Within r2SCAN+rVV10, the reaction Hf(NMe2)3* + Cl* → Hf vacancy + HfCl(NMe2)3(g) at a top Hf atom (originally bonded to 4 O and 3 Cl) on Cl-terminated m-HfO2(-111) (9.2 Cl nm⁻²) (lateral cell area of 1.31 nm²) (remark: not checked against measurements; includes the strain of a crowded layer; may include a rearrangement of the surface) is found to have an energy change on desorption of the etch product of 1.42 eV.